DFT results

an independent-particle absorption spectrum (r2SCAN, shifted to HSE06's gap) gives AsPSe3 (space group P3) (gap: HSE06, wavelength: 589, thickness: 50) a calculated height of the onset of absorption above the band gap of 0.13 eV, a refractive index at 589 nm of 4.05 and a birefringence at 589 nm of 1.017. an independent-particle absorption spectrum (r2SCAN, shifted to HSE06's gap) gives LiBaYTe3 (space group Cmcm) (gap: HSE06, wavelength: 589, thickness: 500) a calculated height of the onset of absorption above the band gap of 0.63 eV, a refractive index at 589 nm of 2.93 and a birefringence at 589 nm of 0.211. an independent-particle absorption spectrum (r2SCAN+rVV10, shifted to G0W0's gap) gives NbOCl2 (space group C2) (gap: G0W0, wavelength: 589, thickness: 500) a calculated height of the onset of absorption above the band gap of 0.16 eV, a refractive index at 589 nm of 2.34 and a birefringence at 589 nm of 0.602. an independent-particle absorption spectrum (r2SCAN, shifted to G0W0's gap) predicts that Sr(HF)2(HF2)F (space group P1) (gap: G0W0, wavelength: 150, thickness: 500) has a calculated height of the onset of absorption above the band gap of 0.26 eV, a refractive index at 150 nm of 1.38 and a birefringence at 150 nm of 0.054.